First-principles data

Calculations on MnVTe4 (No. 10) with r2SCAN+rVV10 yield an electrons per atom (filled shells, Mn 3d) of 5.5, a band centre from the Fermi level (filled shells, Mn 3d) of -3.24 eV, an electrons per atom (filled shells, V 3d) of 3.8, a band centre from the Fermi level (filled shells, V 3d) of -1.59 eV, an electrons per atom (filled shells, Te 5s) of 1.9 and a band centre from the Fermi level (filled shells, Te 5s) of -11.08 eV.

With r2SCAN, we obtain for CaLa2Pd9 (No. 166) a colour CIELAB (L*) of 78, a colour CIELAB (a*) of 3, a colour CIELAB (b*) of 4 and a colour CIELAB (C*) of 5.

Calculations on Na2TlSn2Cl7 (No. 44) with r2SCAN+rVV10 yield an electron density of states mass of 1.2 m_e, an effective density of conduction states at 300 K of 3.3e+19 per cm³, a distance to the next conduction band of 0.14 eV, a hole mass of 0.42 m_e, a hole density of states mass of 1.0 m_e and an effective density of valence states at 300 K of 2.6e+19 per cm³.

With r2SCAN, we obtain for BiZrSi2O8 (I-4m2) a formation energy of -2.66 eV/atom.

With r2SCAN+rVV10, we obtain for CsSrTaS4 (No. 11) a mean Bader charge (Cs) of 0.84 e, a mean Bader charge (Sr) of 1.57 e, a mean Bader charge (Ta) of 2.04 e and a mean Bader charge (S) of -1.11 e.

With r2SCAN, we obtain for β-barium pentafluoroaluminate an energy above hull of 0.0 meV/atom, a cohesive energy of 5.50 eV/atom and a density of 4.54 g/cm³. Measurements on BaAlF5 (α, orthorhombic, P212121) find a density of 4.53 g/cm³ (powder).

With r2SCAN, we obtain for Ag3CrO6 (No. 36) a states at the Fermi level per eV per atom of its element (Ag 4d) of 0.33, a states at the Fermi level per eV per atom of its element (Cr 3d) of 0.15 and a states at the Fermi level per eV per atom of its element (O 2p) of 0.18.

Calculations on CrMnB2 (No. 38) with r2SCAN yield a mean Bader charge (Cr) of 0.86 e, a mean Bader charge (Mn) of 0.70 e and a mean Bader charge (B) of -0.78 e.

With HSE06, we obtain for NaAgMnBr6 (P312) a computed band gap of 0.62 eV.

With r2SCAN, we obtain for Mg2TaPt3Sb3 (No. 9) an electrons per atom (filled shells, Sb 5p) of 3.9 and a band centre from the valence band top (filled shells, Sb 5p) of -4.10 eV.

Calculations on KLiBi2F8 (P-1) with r2SCAN yield a distance to the next valence band of 0.09 eV.

With r2SCAN, we obtain for Na5NpO4 (No. 12) a hole mass (at 25° from [101]) of 7.4 m_e, a hole mass (along b) of 16 m_e and a hole mass (at 14° from [10−1]) of 37 m_e.

Calculations on Y4SnBi3 (No. 221) with r2SCAN+rVV10 yield a volume of 30.8 Å³/atom.

Calculations on K2TlSc3F12 (R-3m) with r2SCAN yield a hole mass (in the ab plane) of 8.6 m_e and a hole mass (along c) of 6.0 m_e.

Calculations on Y8SiSe3S4 (R-3m) with r2SCAN yield a reflectance (450 nm) of 21 %, a reflectance (550 nm) of 28 %, a reflectance (633 nm) of 36 % and a reflectance (650 nm) of 43 %.

With r2SCAN, we obtain for Zr6Cu5Al (Immm) a resistivity times mean free path along worst axis of 25.0 ×10⁻¹⁶ Ω m² and a spin polarisation of current of -24 %.

Calculations on TlV2O6 (C2/m) with r2SCAN yield a field gradient Vzz (Tl) of -6.55 ×10²¹ V/m², a field gradient's asymmetry (Tl) of 0.73, a field gradient Vzz (V) of 1.77 ×10²¹ V/m², a field gradient's asymmetry (V) of 0.40, a quadrupole coupling size (V) of 2.23 MHz and a highest NQR line (V) of 0.470 MHz.

Calculations on LaNi3Al9 (No. 155) with r2SCAN yield a mean Bader basin volume (La) of 21.1 Å³, a mean Bader basin volume (Ni) of 28.0 Å³ and a mean Bader basin volume (Al) of 11.8 Å³.

Calculations on MgPd4Al3 (No. 123) with r2SCAN yield a states at the Fermi level per eV per atom of its element (Pd 4d) of 0.21 and a states at the Fermi level per eV per atom of its element (Al 3p) of 0.37.

Calculations on TlAuZrSe3 (No. 11) with r2SCAN+rVV10 yield a volume of 24.9 Å³/atom.

With r2SCAN, we obtain for Ti7As4 (No. 12) a nearest neighbours (Ti–As) of 2.50 Å.

With r2SCAN+rVV10, we obtain for MnTa2S6 (C2/m) a quadrupole coupling size (Ta) of 728 MHz and a highest NQR line (Ta) of 149 MHz.

Calculations on ordered Mg1.5Hg0.5Pt (No. 123) with r2SCAN yield a formation energy of -0.68 eV/atom.

Calculations on ZrGeTe3 (No. 62) with r2SCAN+rVV10 shifted to the HSE06 gap yield a refractive index at long wavelengths of 3.99, an electronic permittivity of 15.9, a refractive index at 589 nm of 3.97, a birefringence at long wavelengths of 0.688, a birefringence at 589 nm of 1.153 and an onset of direct absorption at 1 per μm of 0.44 eV.

With r2SCAN, we obtain for LaNiGe (No. 187) (remark: metallic, and in good metals electrons carry most of the heat) an electronic thermal conductivity by Wiedemann Franz at 300 K (PBEsol) of 11 W/(m K), a bulk over shear modulus of 3.57, a longitudinal sound speed of 4.25 km/s, a transverse sound speed of 1.92 km/s, a mean sound speed of 2.16 km/s, a Debye temperature of 232 K and a minimum lattice thermal conductivity of 0.59 W/(m K).

With r2SCAN, we obtain for La3RhSi2 (No. 62) an electrons per atom (filled shells, La 5d) of 2.1, a band centre from the Fermi level (filled shells, La 5d) of -2.05 eV, an electrons per atom (filled shells, La 4f) of 0.2, a band centre from the Fermi level (filled shells, La 4f) of -1.52 eV, an electrons per atom (filled shells, Rh 4d) of 8.3 and a band centre from the Fermi level (filled shells, Rh 4d) of -2.66 eV.

Calculations on Sr2ErReO6 (No. 225) with HSE06 (remark: 4f levels left out) yield a computed least direct gap of 1.31 eV.

Calculations on YRuAl (No. 62) with r2SCAN yield a field gradient Vzz (Al) of -1.27 ×10²¹ V/m², a field gradient's asymmetry (Al) of 0.33, a quadrupole coupling size (Al) of 4.49 MHz and a highest NQR line (Al) of 1.32 MHz.

With r2SCAN, we obtain for Na3Pa2TiSe6 (C2/m) a computed band gap with spin-orbit coupling of 0.00 eV.

With r2SCAN, we obtain for Bi2AuPuO8 (No. 2) a formation energy of -1.46 eV/atom.

Calculations on TiV4Ir5 (Pmma) with r2SCAN yield a mean Bader basin volume (Ti) of 8.9 Å³, a mean Bader basin volume (V) of 9.1 Å³ and a mean Bader basin volume (Ir) of 18.8 Å³.

With r2SCAN, we obtain for Mg4Ir2InSn (No. 187) a plasma frequency of 4.80 eV, a rms Fermi velocity of 5.19 ×10⁵ m/s, a resistivity times mean free path of 12.9 ×10⁻¹⁶ Ω m², a lowest plasma frequency of 3.39 eV, a highest plasma frequency of 5.37 eV and a resistivity times mean free path along best axis of 11.2 ×10⁻¹⁶ Ω m².